{"compound": "Li3Pb", "space_group": "Fm-3m", "method": "LAK", "near-Fermi-level density of states (DOS, window half-width ≈ 0.4 eV) [states/eV per atom]": 0.304}
{"compound": "HfTe2", "space_group": "P-3m1", "method": "LDA", "near-Fermi-level density of states (DOS, window half-width ≈ 0.4 eV) [states/eV per atom]": 0.290}
{"compound": "titanium", "system": "(001)-oriented film, approximately 12 Å thick", "method": "PBE", "work function φ [eV]": 4.04}
{"compound": "orthorhombic chromium monoboride(001)", "system": "thickness t = 21.7 Å", "method": "PBEsol", "near-Fermi-level density of states (DOS, window half-width ≈ 0.2 eV) [states/eV per atom]": 0.700, "spin polarisation of the electronic states near the Fermi level [%]": 4.41}
{"compound": "ordered AlP0.5As0.25Sb0.25(11-20)", "space_group": "R3m", "system": "thickness t = 10.1 Å", "method": "HSE06", "E_vac − E_CBM [eV]": 4.31}
{"compound": "WSSe", "space_group": "P-3m1", "method": "LDA", "directionally averaged hole effective mass (harmonic mean) [mₑ]": 0.809}
{"compound": "rhombohedral molybdenum disulfide", "method": "HSE06@PBE", "calculated minimum direct energy gap [eV]": 2.433}
{"compound": "PdIn2(010)", "space_group": "I4/mmm", "system": "thickness t = 9.1 Å", "method": "LDA", "remark": "doubtful", "near-Fermi-level density of states (DOS, window half-width ≈ 0.2 eV) [states/eV per atom]": 0.482}